Simulation summary

- gaseous GaS, name: gallium monosulfide: r2SCAN-D4//ωB97X-D3(BJ) (remark: this method's mean absolute error is over its lab check's limit) adiabatic electron affinity (AEA) 2.66 eV
- gaseous SnH3(vinyl), name: trihydrido(vinyl)tin: PBE0-D3(BJ)//ωB97X-D3(BJ) (remark: not checked against measurements; the ion is at best metastable) adiabatic electron affinity (AEA) -0.40 eV, VDE of the anion 0.90 eV
- gaseous BuPO3H2, name: butylphosphonic acid: PBE0-D3(BJ)//ωB97X-D3(BJ) (remark: not checked against measurements; more diffuse functions might bind the anion more; the ion is at best metastable) adiabatic electron affinity (AEA) -0.15 eV, VDE of the anion 0.24 eV
- gaseous Hf(MeCp), name: (methylcyclopentadienyl)hafnium: ωB97M-V//ωB97X-D3(BJ) (remark: not checked against measurements; a ground state's spin is unsure; more diffuse functions might bind the anion more) adiabatic electron affinity (AEA) 0.20 eV, VDE of the anion 0.20 eV
- gaseous Ni(dmamp), name: (1-dimethylamino-2-methyl-2-propoxo)nickel: PBE0-D3(BJ)//ωB97X-D3(BJ) (remark: not checked against measurements; a ground state's spin is unsure) adiabatic electron affinity (AEA) 0.38 eV, VDE of the anion 0.54 eV
- gaseous GaH3(OMe2), name: (dimethyl ether)trihydridogallium: ωB97M-V//ωB97X-D3(BJ) (remark: not checked against measurements; the ion is at best metastable; a dipole-bound anion wouldn't show in this basis) electron affinity (adiabatic, anion in loosely held pieces) -0.17 eV
- gaseous TeO, name: tellurium monoxide: r2SCAN-D4//ωB97X-D3(BJ) (remark: this method's mean absolute error is over its lab check's limit) adiabatic electron affinity (AEA) 1.62 eV
- gaseous MoPhF4, name: tetrafluoro(phenyl)molybdenum: ωB97M-V//ωB97X-D3(BJ) (remark: not checked against measurements) adiabatic electron affinity (AEA) 2.95 eV
- gaseous HfCp2Me, name: bis(cyclopentadienyl)(methyl)hafnium: PBE0-D3(BJ)//ωB97X-D3(BJ) (remark: not checked against measurements; more diffuse functions might bind the anion more) adiabatic electron affinity (AEA) 0.12 eV, VDE of the anion 0.17 eV
- gaseous MoCl2(NCMe)2, name: bis(acetonitrile)dichloromolybdenum: PBE0-D3(BJ)//ωB97X-D3(BJ) (remark: not checked against measurements; a ground state's spin is unsure; the ion is at best metastable) adiabatic electron affinity (AEA) 0.48 eV, VDE of the anion 0.54 eV
- gaseous CHFCl2, name: dichlorofluoromethane: r2SCAN-D4//ωB97X-D3(BJ) (remark: not checked against measurements) electron affinity (adiabatic, anion in loosely held pieces) 0.90 eV
- gaseous SiF2ClBr, name: bromochlorodifluorosilane: ωB97M-V//ωB97X-D3(BJ) (remark: not checked against measurements) adiabatic electron affinity (AEA) 0.68 eV, VDE of the anion 2.80 eV
- gaseous SiH2FCl, name: chlorofluorosilane: ωB97M-V//ωB97X-D3(BJ) (remark: the ion is at best metastable) adiabatic electron affinity (AEA) -0.21 eV
- gaseous HfMe(NMe2), name: (dimethylamido)(methyl)hafnium: r2SCAN-D4//ωB97X-D3(BJ) (remark: not checked against measurements; the spin-orbit correction may lower a closed shell slightly too much; more diffuse functions might bind the anion more) adiabatic electron affinity (AEA) 0.28 eV
- gaseous CH3CH2CHSH: ωB97M-V//ωB97X-D3(BJ) (remark: not checked against measurements) adiabatic electron affinity (AEA) 0.59 eV
- gaseous Ir(C5Me5)(CO)2, name: dicarbonyl(pentamethylcyclopentadienyl)iridium: PBE0-D3(BJ)//ωB97X-D3(BJ) (remark: not checked against measurements; the ion is at best metastable; a dipole-bound anion wouldn't show in this basis) adiabatic electron affinity (AEA) 0.06 eV
- gaseous ZnH(OiPr), name: hydrido(isopropoxo)zinc: B2GP-PLYP-D3(BJ)//ωB97X-D3(BJ) (remark: not checked against measurements; the ion is at best metastable) adiabatic electron affinity (AEA) -0.11 eV, VDE of the anion 0.83 eV
- gaseous In(OMe), name: methoxoindium: CCSD(T)//ωB97X-D3(BJ) (remark: not checked against measurements; more diffuse functions might bind the anion more) adiabatic electron affinity (AEA) 0.14 eV, VDE of the anion 0.19 eV
- gaseous SeCl, name: selenium monochloride: r2SCAN-D4//ωB97X-D3(BJ) (remark: this method's mean absolute error is over its lab check's limit) adiabatic electron affinity (AEA) 2.33 eV
- gaseous ZnEt(tBu), name: (tert-butyl)(ethyl)zinc: ωB97M-V//ωB97X-D3(BJ) (remark: not checked against measurements; the ion is at best metastable) adiabatic electron affinity (AEA) -0.35 eV, VDE of the anion 0.29 eV
- gaseous CrCl, name: chromium monochloride: CCSD(T)//ωB97X-D3(BJ) (remark: not checked against measurements; a ground state's spin is unsure) adiabatic electron affinity (AEA) 1.12 eV, VDE of the anion 1.34 eV
- gaseous MgCp(NHMe), name: (cyclopentadienyl)(methylamido)magnesium: B2GP-PLYP-D3(BJ)//ωB97X-D3(BJ) (remark: not checked against measurements; the ion is at best metastable) adiabatic electron affinity (AEA) -0.02 eV, VDE of the anion 0.56 eV
- gaseous C10H15 (SMILES [CH2]C1=C(C)C(C)C(C)=C1C): ωB97M-V//ωB97X-D3(BJ) (remark: not checked against measurements) adiabatic electron affinity (AEA) 0.46 eV
- gaseous Mo(CO)2(NO), name: dicarbonyl(nitrosyl)molybdenum: ωB97M-V//ωB97X-D3(BJ) (remark: not checked against measurements; unsure, as CCSD(T) disagrees; the double hybrid and the other functionals disagree) adiabatic electron affinity (AEA) 1.57 eV, VDE of the anion 1.99 eV
- gaseous Se(NHMe)2, name: bis(methylamido)selenium: PBE0-D3(BJ)//ωB97X-D3(BJ) (remark: not checked against measurements; the ion is at best metastable) electron affinity (adiabatic, anion in loosely held pieces) -0.23 eV, anion vertical detachment energy (anion consists of loosely bound fragments) 2.02 eV
- gaseous SiH2Br2, name: dibromosilane: PBE0-D3(BJ)//ωB97X-D3(BJ) (remark: not checked against measurements) adiabatic electron affinity (AEA) 0.81 eV, VDE of the anion 2.67 eV
- gaseous O2CH, name: the neutral radical of the formato ligand: PBE0-D3(BJ)//ωB97X-D3(BJ) (remark: this method's mean absolute error is over its lab check's limit) adiabatic electron affinity (AEA) 3.33 eV
- gaseous Mo(O)Me, name: methyloxomolybdenum: PBE0-D3(BJ)//ωB97X-D3(BJ) (remark: not checked against measurements; a ground state's spin is unsure) adiabatic electron affinity (AEA) 0.88 eV, VDE of the anion 0.87 eV
- gaseous Br, name: bromine atom: ωB97M-V//ωB97X-D3(BJ) (remark: not checked against measurements) adiabatic electron affinity (AEA) 3.23 eV
- gaseous SiMe(nBu), name: butyl(methyl)silicon: ωB97M-V//ωB97X-D3(BJ) (remark: not checked against measurements) adiabatic electron affinity (AEA) 0.38 eV
- gaseous SiH3N: ωB97M-V//ωB97X-D3(BJ) (remark: not checked against measurements) adiabatic electron affinity (AEA) 1.61 eV
- gaseous InH3(PMe3), name: trihydrido(trimethylphosphine)indium: ωB97M-V//ωB97X-D3(BJ) (remark: not checked against measurements; the ion is at best metastable; a dipole-bound anion wouldn't show in this basis) electron affinity (adiabatic, anion in loosely held pieces) -0.06 eV